Relaxed structures from a DFT study of C on As's site at the B core of the 90° Shockley partial in BAs (F-43m)

They can include metastable forms and reference structures, such as a clean host or a free molecule. Learned potentials proposed many of the starting structures, and made any amorphous part.

The defect in the dipole's cell (As287B288C, charge +1), relaxed in r2SCAN:
576
Lattice="16.5858 -16.6472 0.0114 18.557 16.6472 -0.0169 0 0 13.5337" pbc="T T T"
As 17.339 -14.203 0.009
B 19.255 -13.497 0.008
As 13.29 -11.436 0.013
As 19.164 -11.425 0.007
B 15.243 -10.735 0.013
As 9.283 -8.674 0.015
As 15.206 -8.652 0.013
As 21.05 -8.656 0.006
B 17.166 -7.966 0.013
As 17.182 -5.889 0.016
As 22.992 -5.922 0.008
B 24.935 -5.261 0.024
B 7.269 -5.158 0.005
B 13.264 -5.169 0.013
B 19.146 -5.205 0.013
As 24.965 -3.21 0.034
As 13.341 -3.082 0.019
As 19.225 -3.131 0.015
B 21.197 -2.453 0.006
B 3.22 -2.432 0.009
B 15.356 -2.412 0.017
As 3.019 -0.34 0.031
As 15.569 -0.339 0.035
B 1.002 0.359 0.004
B 6.801 0.435 0.012
B 17.555 0.351 0.012
As 17.785 2.423 0.016
As 30.001 2.38 0.012
As 12.007 2.563 0.01
B 25.823 3.015 0.035
B 19.778 3.116 0.011
B 31.942 3.133 0.004
B 13.963 3.177 0.005
As 25.849 5.134 0.015
As 14.069 5.225 0.016
As 19.887 5.192 0.01
B 27.84 5.849 0.002
B 16.015 5.9 0.011
B 21.872 5.875 0.01
B 10.257 5.961 -0.007
As 10.255 7.984 0.001
As 16.049 7.961 0.009
As 21.906 7.963 0.005
B 12.192 8.64 0.021
B 17.992 8.658 0.003
B 23.878 8.658 0.008
As 12.184 10.678 0.035
As 17.975 10.73 -0.001
As 23.865 10.758 -0.002
B 14.105 11.375 -0.003
B 19.914 11.432 -0.004
As 19.839 13.509 -0.009
B 15.942 14.181 -0.012
B 26.907 -2.582 0.11
As 27.213 -0.587 0.411
B 11.608 0.58 0.354
B 9.977 0.587 1.124
As 29.49 -0.554 1.539
As 9.347 2.559 1.496
As 10.316 -2.988 1.603
B 5.573 3.194 1.646
B 7.39 5.935 1.624
As 14.415 -14.21 1.702
B 16.344 -13.498 1.702
As 16.244 -11.426 1.701
As 22.062 -11.402 1.68
B 12.259 -10.777 1.705
B 18.182 -10.731 1.699
As 12.238 -8.664 1.7
As 18.143 -8.66 1.701
As 23.947 -8.67 1.671
B 8.292 -7.959 1.707
B 14.214 -7.964 1.707
B 20.086 -7.968 1.699
B 25.88 -8.002 1.701
As 25.875 -5.975 1.71
As 14.231 -5.87 1.712
As 20.099 -5.902 1.703
As 8.295 -5.832 1.695
B 16.215 -5.193 1.71
B 22.049 -5.225 1.701
B 10.282 -5.112 1.653
As 22.113 -3.157 1.703
As 4.251 -3.1 1.704
As 16.294 -3.113 1.717
B 29.702 -2.58 1.694
B 24.064 -2.494 1.718
B 6.21 -2.355 1.71
B 18.285 -2.429 1.707
B 12.396 -2.346 1.698
As 18.479 -0.355 1.7
As 24.235 -0.41 1.686
B 20.481 0.338 1.674
B 3.989 0.381 1.731
B 14.7 0.368 1.743
B 33.238 0.351 1.669
As 14.879 2.443 1.705
As 20.739 2.408 1.695
As 3.68 2.457 1.675
B 28.875 2.986 1.701
B 16.849 3.126 1.704
B 22.777 3.075 1.695
B 11.189 3.314 1.702
As 28.83 5.124 1.693
As 16.961 5.197 1.703
As 22.857 5.166 1.698
As 11.21 5.316 1.7
B 24.859 5.834 1.716
B 13.145 5.939 1.707
B 18.924 5.89 1.7
As 13.161 7.974 1.711
As 18.964 7.966 1.696
As 24.879 7.956 1.7
B 15.091 8.658 1.701
B 20.924 8.663 1.694
As 15.074 10.713 1.697
As 20.911 10.747 1.689
B 16.994 11.42 1.69
B 22.867 11.459 1.689
As 16.921 13.488 1.68
B 18.832 14.201 1.679
As 18.629 16.293 1.675
B 27.806 -5.32 1.758
As 27.8 -3.292 1.8
As 6.062 -0.254 1.814
As 12.744 -0.28 1.8
As 26.738 2.315 1.776
B 26.192 0.284 1.94
As 9.871 -0.229 3.087
B 8.361 3.288 3.237
B 9.411 -2.287 3.305
As 32.281 -0.381 3.33
B 23.3 0.303 3.349
B 30.237 0.313 3.309
As 8.341 5.302 3.316
As 17.35 -14.201 3.385
B 19.266 -13.489 3.381
As 13.286 -11.442 3.394
As 19.165 -11.425 3.387
B 15.242 -10.739 3.393
B 21.085 -10.725 3.38
As 9.281 -8.678 3.397
As 15.206 -8.657 3.396
As 21.047 -8.67 3.386
B 17.166 -7.969 3.395
B 22.981 -7.998 3.374
B 11.25 -7.945 3.388
As 22.979 -5.954 3.388
As 17.182 -5.892 3.399
As 11.258 -5.823 3.376
B 24.917 -5.319 3.396
B 13.255 -5.155 3.406
B 19.146 -5.207 3.396
B 7.309 -5.106 3.392
As 24.929 -3.301 3.401
As 30.642 -3.207 3.405
As 13.313 -3.061 3.422
As 19.222 -3.134 3.397
As 7.302 -2.967 3.382
B 21.187 -2.452 3.393
B 3.2 -2.431 3.383
B 15.343 -2.405 3.415
As 21.347 -0.374 3.379
As 2.98 -0.338 3.378
B 1.003 0.36 3.367
B 17.564 0.352 3.42
As 17.788 2.424 3.398
As 23.711 2.362 3.417
As 29.97 2.388 3.372
As 12.031 2.488 3.388
As 6.487 2.565 3.374
B 13.977 3.145 3.405
B 19.783 3.114 3.389
B 31.932 3.123 3.371
As 25.843 5.129 3.433
As 14.065 5.211 3.398
As 19.891 5.193 3.389
B 27.84 5.842 3.394
B 16.012 5.891 3.395
B 21.877 5.877 3.387
B 10.258 5.973 3.384
As 10.256 7.996 3.394
As 16.048 7.955 3.391
As 21.913 7.97 3.384
B 12.198 8.64 3.406
B 17.989 8.655 3.388
B 23.89 8.673 3.387
As 12.191 10.671 3.424
As 17.972 10.726 3.381
As 23.887 10.786 3.378
B 14.103 11.385 3.396
B 19.909 11.428 3.378
As 19.83 13.503 3.368
B 15.939 14.183 3.369
B 26.826 -2.594 3.509
As 15.558 -0.332 3.456
B 11.81 0.402 3.479
B 25.813 3.009 3.477
B 6.944 0.575 3.665
As 26.512 -0.592 3.813
B 8.574 0.576 4.418
As 24.223 -0.567 4.933
As 9.197 2.531 4.938
As 29.481 -0.411 5.05
B 33.219 0.35 5.031
B 7.38 5.949 5.037
As 18.624 16.293 5.034
As 14.403 -14.213 5.08
B 16.341 -13.503 5.081
As 16.24 -11.43 5.085
As 22.046 -11.387 5.083
B 12.283 -10.741 5.087
B 18.179 -10.736 5.082
As 18.14 -8.666 5.086
As 23.944 -8.66 5.071
As 12.252 -8.643 5.083
B 8.288 -7.965 5.089
B 14.223 -7.954 5.089
B 20.083 -7.978 5.082
B 25.878 -7.988 5.094
As 25.876 -5.958 5.102
As 14.237 -5.867 5.093
As 20.091 -5.918 5.087
As 8.29 -5.841 5.082
B 22.038 -5.257 5.084
B 27.81 -5.306 5.127
B 16.22 -5.191 5.092
B 10.272 -5.116 5.075
As 22.084 -3.203 5.084
As 4.22 -3.123 5.069
As 16.302 -3.114 5.099
As 10.292 -2.997 5.056
B 24.022 -2.581 5.078
B 29.662 -2.505 5.085
B 6.154 -2.368 5.064
B 18.291 -2.427 5.092
B 12.339 -2.342 5.136
As 18.487 -0.352 5.105
As 5.794 -0.284 5.117
B 20.469 0.344 5.08
B 3.842 0.376 5.085
As 14.884 2.442 5.105
As 20.723 2.415 5.089
As 3.647 2.464 5.069
B 16.855 3.121 5.092
B 22.744 3.096 5.087
B 28.957 3.09 5.092
B 5.53 3.218 5.07
B 11.133 3.182 5.072
As 11.179 5.24 5.072
As 16.961 5.195 5.088
As 22.845 5.179 5.085
As 28.881 5.179 5.081
B 13.123 5.902 5.09
B 18.925 5.885 5.083
B 24.844 5.857 5.1
As 13.148 7.951 5.093
As 18.963 7.961 5.079
As 24.871 7.964 5.083
B 15.085 8.638 5.082
B 20.921 8.654 5.076
As 15.074 10.693 5.078
As 20.903 10.736 5.069
B 16.992 11.416 5.072
B 22.854 11.442 5.067
As 16.921 13.489 5.063
B 18.834 14.201 5.058
As 27.799 -3.274 5.161
B 14.583 0.375 5.165
As 26.988 2.35 5.164
As 12.509 -0.256 5.27
B 27.531 0.308 5.325
As 8.661 -0.251 6.424
B 9.127 -2.31 6.68
As 21.427 -0.383 6.735
As 32.358 -0.375 6.738
B 23.48 0.304 6.704
B 30.416 0.307 6.71
As 23.75 2.372 6.747
B 8.352 3.255 6.698
As 8.33 5.277 6.73
As 17.338 -14.202 6.779
B 19.257 -13.491 6.777
As 13.29 -11.437 6.78
As 19.162 -11.422 6.776
B 15.244 -10.735 6.78
B 21.081 -10.708 6.773
As 9.282 -8.674 6.783
As 15.207 -8.653 6.781
As 21.049 -8.656 6.778
B 17.167 -7.966 6.78
B 22.991 -7.988 6.776
B 11.252 -7.949 6.776
As 17.182 -5.89 6.784
As 22.995 -5.932 6.781
As 11.264 -5.833 6.766
B 24.936 -5.264 6.792
B 7.253 -5.171 6.77
B 13.261 -5.165 6.787
B 19.147 -5.206 6.78
As 24.966 -3.212 6.801
As 30.643 -3.225 6.76
As 7.185 -3.081 6.753
As 13.332 -3.078 6.796
As 19.225 -3.132 6.783
B 21.198 -2.455 6.773
B 3.202 -2.434 6.77
B 15.349 -2.41 6.792
As 2.95 -0.344 6.776
As 15.56 -0.336 6.815
B 0.965 0.357 6.771
B 6.718 0.415 6.783
B 17.549 0.351 6.789
As 17.78 2.423 6.79
As 30.002 2.379 6.778
As 6.496 2.499 6.753
As 12.06 2.559 6.804
B 25.823 3.015 6.802
B 19.774 3.115 6.782
B 31.944 3.132 6.769
B 13.996 3.178 6.789
As 25.848 5.134 6.782
As 14.074 5.228 6.785
As 19.884 5.191 6.778
B 27.84 5.849 6.77
B 10.254 5.946 6.763
B 16.017 5.902 6.779
B 21.869 5.872 6.777
As 10.254 7.976 6.767
As 16.05 7.962 6.776
As 21.902 7.958 6.771
B 12.192 8.637 6.787
B 17.991 8.657 6.77
B 23.872 8.651 6.774
As 12.183 10.676 6.802
As 17.972 10.728 6.765
As 23.855 10.747 6.762
B 14.105 11.373 6.763
B 19.909 11.427 6.761
As 19.828 13.503 6.755
B 15.942 14.18 6.753
B 26.908 -2.583 6.877
B 11.596 0.577 7.081
As 27.215 -0.587 7.178
B 9.94 0.618 7.752
As 29.492 -0.556 8.306
B 10.266 -5.09 8.437
As 10.276 -2.948 8.393
B 20.481 0.339 8.441
B 33.23 0.349 8.442
As 9.338 2.546 8.362
B 5.557 3.2 8.447
B 7.391 5.912 8.447
As 16.917 13.485 8.448
B 18.827 14.198 8.447
As 18.615 16.29 8.448
As 14.413 -14.211 8.47
B 16.341 -13.499 8.47
As 16.243 -11.426 8.47
As 22.052 -11.4 8.459
B 12.259 -10.777 8.471
B 18.18 -10.731 8.468
As 12.237 -8.664 8.468
As 18.143 -8.66 8.47
As 23.95 -8.684 8.47
B 8.29 -7.961 8.474
B 14.214 -7.965 8.475
B 20.086 -7.967 8.469
B 25.88 -8.008 8.471
As 25.874 -5.979 8.478
As 14.23 -5.87 8.48
As 20.1 -5.902 8.471
As 8.287 -5.834 8.46
B 27.805 -5.323 8.525
B 16.215 -5.193 8.478
B 22.05 -5.226 8.469
As 22.114 -3.157 8.469
As 4.218 -3.127 8.467
As 16.294 -3.113 8.485
B 29.702 -2.582 8.462
B 24.065 -2.494 8.485
B 6.169 -2.4 8.471
B 18.285 -2.429 8.475
B 12.367 -2.336 8.474
As 18.478 -0.355 8.469
As 24.237 -0.41 8.452
As 5.901 -0.324 8.474
B 3.87 0.38 8.475
B 14.666 0.372 8.522
As 26.739 2.315 8.542
As 14.869 2.444 8.496
As 20.739 2.408 8.463
As 3.658 2.461 8.464
B 28.875 2.986 8.467
B 16.844 3.125 8.485
B 22.777 3.074 8.462
B 11.184 3.313 8.465
As 28.83 5.124 8.459
As 16.957 5.195 8.473
As 22.856 5.165 8.464
As 11.204 5.314 8.473
B 24.858 5.833 8.482
B 13.141 5.937 8.475
B 18.921 5.886 8.468
As 13.158 7.972 8.479
As 18.96 7.962 8.464
As 24.876 7.954 8.467
B 15.089 8.656 8.468
B 20.918 8.655 8.461
As 15.072 10.71 8.465
As 20.9 10.736 8.456
B 16.992 11.417 8.457
B 22.852 11.44 8.454
As 27.8 -3.294 8.567
As 12.682 -0.27 8.572
B 26.194 0.284 8.706
As 9.689 -0.131 9.885
As 11.255 -5.821 10.142
As 7.274 -2.986 10.148
B 9.34 -2.244 10.113
As 21.35 -0.374 10.144
As 32.278 -0.383 10.102
B 23.303 0.303 10.115
B 30.236 0.312 10.079
B 0.989 0.357 10.145
As 29.969 2.387 10.14
B 31.93 3.121 10.138
As 8.358 5.216 10.142
As 17.968 10.722 10.15
As 23.879 10.777 10.144
B 19.904 11.422 10.146
As 19.822 13.496 10.139
B 15.938 14.18 10.139
As 17.339 -14.203 10.16
B 19.251 -13.491 10.161
As 13.285 -11.444 10.16
As 19.159 -11.425 10.159
B 15.241 -10.741 10.16
B 21.081 -10.726 10.156
As 9.28 -8.678 10.163
As 15.206 -8.658 10.163
As 21.046 -8.669 10.158
B 17.165 -7.97 10.162
B 22.978 -7.991 10.151
B 11.249 -7.945 10.154
As 17.183 -5.893 10.165
As 22.977 -5.95 10.158
B 24.917 -5.319 10.162
B 13.251 -5.153 10.171
B 19.146 -5.206 10.163
B 7.299 -5.119 10.156
As 24.929 -3.301 10.167
As 30.64 -3.21 10.173
As 13.307 -3.057 10.185
As 19.224 -3.134 10.163
B 3.192 -2.444 10.155
B 15.338 -2.405 10.181
B 21.188 -2.45 10.158
As 2.962 -0.352 10.156
As 15.543 -0.333 10.222
B 17.558 0.352 10.185
B 6.439 0.552 10.185
As 17.789 2.423 10.169
As 23.713 2.363 10.183
As 6.515 2.544 10.163
As 11.964 2.513 10.188
B 25.814 3.009 10.244
B 13.938 3.149 10.192
B 19.784 3.113 10.158
As 25.843 5.129 10.2
As 14.055 5.21 10.17
As 19.89 5.191 10.157
B 27.84 5.841 10.16
B 16.006 5.888 10.164
B 21.876 5.875 10.155
B 10.251 5.964 10.162
As 10.247 7.988 10.162
As 16.043 7.952 10.159
As 21.91 7.967 10.151
B 12.191 8.632 10.175
B 17.986 8.651 10.156
B 23.887 8.668 10.154
As 12.187 10.666 10.192
B 14.101 11.381 10.164
B 26.826 -2.595 10.275
B 11.749 0.445 10.254
B 8.529 3.121 10.316
As 26.513 -0.592 10.579
B 9.224 1.02 11.598
As 24.224 -0.566 11.699
As 14.398 -14.214 11.849
As 22.057 -11.396 11.849
As 23.945 -8.659 11.838
As 12.253 -8.647 11.846
B 20.079 -7.976 11.85
As 8.29 -5.841 11.848
B 22.035 -5.248 11.848
B 10.27 -5.116 11.837
As 22.083 -3.197 11.85
As 4.219 -3.131 11.841
As 10.29 -2.992 11.815
B 24.022 -2.58 11.844
B 6.164 -2.401 11.831
As 29.479 -0.411 11.818
B 20.471 0.344 11.844
B 33.221 0.349 11.805
B 3.869 0.383 11.837
As 3.649 2.461 11.837
C 9.266 2.595 11.754
B 10.879 3.146 11.832
B 5.537 3.198 11.849
As 11.153 5.22 11.846
As 28.88 5.178 11.847
B 7.39 5.95 11.808
B 18.924 5.884 11.85
As 18.962 7.96 11.846
B 15.078 8.632 11.85
B 20.921 8.653 11.844
As 15.07 10.689 11.846
As 20.903 10.735 11.838
B 16.99 11.413 11.84
B 22.855 11.437 11.836
As 16.921 13.487 11.832
B 18.835 14.198 11.831
As 18.629 16.29 11.814
B 16.334 -13.504 11.852
As 16.237 -11.43 11.853
B 12.283 -10.744 11.853
B 18.176 -10.736 11.852
As 18.138 -8.665 11.854
B 8.288 -7.965 11.855
B 14.223 -7.956 11.853
B 25.877 -7.986 11.862
As 25.875 -5.957 11.868
As 14.238 -5.868 11.855
As 20.09 -5.915 11.853
B 27.81 -5.306 11.894
B 16.221 -5.193 11.857
As 27.798 -3.274 11.928
As 16.304 -3.116 11.861
B 29.661 -2.505 11.853
B 18.293 -2.427 11.856
B 12.334 -2.338 11.895
As 18.49 -0.353 11.866
As 5.875 -0.327 11.889
B 14.569 0.376 11.926
As 26.988 2.35 11.931
As 14.87 2.442 11.871
As 20.727 2.415 11.855
B 16.849 3.121 11.858
B 22.747 3.096 11.853
B 28.956 3.09 11.86
As 16.959 5.195 11.855
As 22.846 5.18 11.852
B 13.106 5.884 11.859
B 24.845 5.857 11.867
As 13.138 7.94 11.862
As 24.872 7.965 11.851
As 12.479 -0.251 12.041
B 27.53 0.308 12.092
B 8.521 3.17 13.197
As 8.771 -0.184 13.265
B 9.168 -2.292 13.426
B 21.083 -10.713 13.537
B 11.255 -7.956 13.536
B 22.986 -7.971 13.529
As 11.271 -5.846 13.522
As 30.643 -3.224 13.527
As 7.211 -3.06 13.527
As 21.427 -0.382 13.501
As 32.357 -0.374 13.506
B 23.48 0.304 13.471
B 30.414 0.308 13.478
As 23.751 2.372 13.514
As 6.586 2.505 13.478
As 8.362 5.234 13.457
